According to optB88-vdW//rev-vdW-DF2, SiH$_{2}$I$_{2}$* → SiHI$_{2}$* + H* on Ru/Si-terminated RuSi(110) (CsCl-type) with 7.2 Cl per nm² already adsorbed (A = 0.97 nm²) (remark: not checked against measurements; the layer rearranges into a higher form than its reference, and a lower one may exist; an adsorbed state may be short-lived) has a reaction energy E$_{rxn}$, non-interacting separate adsorbates of 0.16 eV. At the RPBE//r2SCAN+rVV10 level, the etch step *NH + HF(g) → F (held as an anion, near the surface but with no covalent bond to it) + *NH-H (HF splitting its H-F bond) on AlN(10-10), with one NH2 on each top Al and one H on each top N (0.93 nm² cell) (remark: not checked against measurements; other bonds change too) shows a reaction energy from separated reactants to product of -0.68 eV. At the r2SCAN+rVV10 level, the etch step H(g) → H (on the site's neighbour Si), with none of the surface's bonds parted, though Si-Si is stretched to 2.9 Å (the first reaction of H• near the C-Si back bond of (*Si)2(*SiH)CH; C in place of the reacting Si atom) on Si(100)-(2×1):H with one H per dimer atom (in-plane cell area of 1.18 nm²) (remark: not checked against measurements) shows a reaction energy from separated reactants to product of -1.12 eV. According to HSE06-D3(BJ)//r2SCAN+rVV10, the reaction Zn(CH3)2(g) → ZnCH3* + CH3* (dissociative adsorption) at two atoms of one trimer (bare As and bare As) on InAs (111)B (clean, 2x2 reconstruction) (surface supercell of 1.92 nm²) (remark: not checked against measurements; other bonds change too) has a reaction energy relative to the separated reactants of -0.43 eV. According to rev-vdW-DF2, the reaction Cu(CF3C(O)CC(CF3)O)(vtms)* → Cu(vtms)* + CF3C(O)CC(CF3)O* on Al/Cu-terminated θ-CuAl2(101) (vtms: vinyltrimethylsilane, SiC5H12) (remark: this method puts whole depositions too far uphill; a bond is so stretched that an adsorbate may be little more than its pieces) has a reaction energy E$_{rxn}$, non-interacting separate adsorbates of -0.70 eV. At the r2SCAN+rVV10//rev-vdW-DF2 level, the reaction AlH(CH3)2* → AlH(CH3)* + CH3* on Al-terminated Al3Ta(110) precovered with 17.9 Ta per nm² (1.4 nm² cell) (remark: this method puts whole depositions too far uphill; it may split as it lands; an adsorbed state may be short-lived) shows a reaction energy E$_{rxn}$, non-interacting separate adsorbates of -0.67 eV. At the rev-vdW-DF2 level, the reaction Ti(CH2)(CH3)Cp2* → Ti(CH3)Cp2* + CH2* on Si/Ti-terminated C54-TiSi2(131) (axes a < b < c) (remark: this method puts whole depositions too far uphill; an adsorbate's ring lies on the surface, and has nearly left its metal) shows a reaction energy E$_{rxn}$, non-interacting separate adsorbates of -1.09 eV. At the RPBE//rev-vdW-DF2 level, the reaction CHCHN* → C2H2* + N* on Co/Si-terminated CoSi2(110) (remark: not checked against measurements) shows a reaction energy E$_{rxn}$, non-interacting separate adsorbates of 0.49 eV. At the optB88-vdW//rev-vdW-DF2 level, the reaction Zr(N(CH3)2)(Cp)* → Zr(N(CH3)2)* + (Cp)* on Al-terminated D023-ZrAl3(110) (remark: this method puts whole depositions too far uphill) shows a reaction energy E$_{rxn}$, non-interacting separate adsorbates of 1.64 eV. At the rev-vdW-DF2//r2SCAN+rVV10 level, the reaction H2(g) + Cl* → H* + HCl(g) (exchange with a surface group; the molecule's H atom bonds to the surface group's Cl atom, and the rest of the molecule stays on the surface) at a surface In atom on otherwise unpassivated InP(110) surface (neighbouring P site occupied by H, cell area 1.47 nm²) (remark: not checked against measurements) shows a reaction energy from separated reactants to separated products of 1.19 eV. According to r2SCAN+rVV10, the reaction Si-C + HCl → Si-Cl + H-C of one molecule with one Si-C bond in amorphous SiC:H dielectric whose H atomic fraction is 42% (represented by Si$_{40}$C$_{44}$H$_{60}$) (one 1.88 Å Si–C bond picked for a low transition state, attacked Si bonded to 3 C and 1 Si, leaving C bonded to 2 H and 2 Si at 111°, 111° and 112° to the bond) (remark: this method missed its lab check on reaction energies; the glass is a bond-switching model) has a net reaction energy E$_{rxn}$ (reference: molecule in vacuum and empty glass matrix, negative values favorable) of -0.68 eV. According to rev-vdW-DF2, the reaction Al(EtCp)(CH3)2* → Al(EtCp)(CH3)* + CH3* on Al-terminated NiAl(100) (remark: this method puts whole depositions too far uphill; an adsorbate's ring lies on the surface, and has nearly left its metal) has a reaction energy E$_{rxn}$, non-interacting separate adsorbates of -0.26 eV. According to ωB97M-V//r2SCAN+rVV10, the reaction O-H* + Sn(OMe)4 → O-Sn(OMe)3* + MeOH (first ligand exchange) on hydroxylated rutile SnO$_{2}$(110) with 4.7 terminal OH and 4.7 bridging OH per nm² (surface supercell of 1.29 nm²) (remark: not checked against measurements; sensitive to the slab's thickness) has a reaction energy ΔE, separated reactants → separated products, at the most favorable site found of -1.20 eV. At the optB88-vdW//rev-vdW-DF2 level, N$_{2}$H$_{4}$* → 2 NH$_{2}$* on CO-precovered Rh(111) (9.9 CO/nm²) (A = 1.01 nm²) (remark: not checked against measurements) shows a reaction energy E$_{rxn}$, non-interacting separate adsorbates of -0.31 eV. According to r2SCAN+rVV10, the reaction NMe2* + H* → HNMe2 (ligand's removal by adsorbed hydrogen; following HNMe2 → NMe2* + H*) on uncovered Co(0001) surface (surface supercell of 0.84 nm²) (remark: not checked against measurements) has a reaction energy to the separated products of 1.31 eV, a reaction energy to the adsorbed products, before desorption of 0.09 eV and a desorption energy of the gaseous product of 1.22 eV. At the r2SCAN+rVV10//rev-vdW-DF2 level, the reaction TiCp2* → Ti(cyclo[CCHCHCHCH])(Cp)* + H* on Si/Ti-terminated Ti5Si3(0001) (remark: this method puts whole depositions too far uphill; run without spin, with rev-vdW-DF2's change with spin added; the program warned about an electronic state; an adsorbate's ring lies on the surface, and has nearly left its metal) shows a reaction energy E$_{rxn}$, non-interacting separate adsorbates of -1.19 eV.